Task: estimate the RPBE result for Bi substituting for Al at the Σ9 (221)[1-10] symmetric tilt grain boundary in fcc Al (one Bi atom per 0.48 nm² of boundary, pulled along its normal at 0 K with the lateral lattice held, 80-site bicrystal 5.6 Å across at its narrowest with boundaries 14 Å apart) (remark: not checked against measurements).
Answer: last normal stress before it first gives way 1.0 GPa